Computed values

compound & space group & system & functional & E$_f$ [eV atom⁻¹] & expt. \\
\hline
ZrPtBe & P63/mmc & no spin & r²SCAN & -0.81 & - \\
orthorhombic BiLu$_4$O$_4$I & Cmmm & - & optB86b-vdW & -2.82 & - \\
orthorhombic IrRhFe & Cmcm & - & r²SCAN & -0.10 & - \\
triclinic SOCl$_2$ (sulfurous dichloride) & P-1 & - & rev-vdW-DF2 & -0.68 & - \\
monoclinic Sc$_3$B$_3$C$_7$ & Pm & - & PBE & -0.34 & - \\
rhombohedral Ba$_5$Fe$_{11}$O$_{23}$B & R3 & - & r²SCAN & -2.17 & - \\
rhombohedral GdAg$_3$Cl$_6$ & R-3 & - & PBE & -1.19 & - \\
tetragonal SmSbTe & P4/nmm & - & r²SCAN & -1.35 & - \\
monoclinic Li$_2$VO$_5$P & C2/c & - & r²SCAN+U & -2.53 & - \\
orthorhombic Cu$_2$LuGdGe$_2$ & Pmn2$_1$ & - & r²SCAN & -0.70 & - \\
cubic CuPt$_6$Ni & Fm-3m & - & r²SCAN & -0.11 & - \\
orthorhombic SrZrO$_3$ (strontium zirconium oxide) & Imma & - & HSE06 & -3.41 & SrZrO3 (Pnma): formation enthalpy -1767.3 kJ/mol (298 K) \\
orthorhombic GdRbTeS & Pmmn & - & r²SCAN+rVV10 & -1.88 & - \\
hexagonal CuCaSr & P-62m & - & r²SCAN & 0.03 & - \\
tetragonal HfZnAg$_2$Te$_4$ & P-42m & - & r²SCAN+rVV10 & -0.48 & - \\
monoclinic MgWO$_6$ & C2 & - & r²SCAN & -1.61 & - \\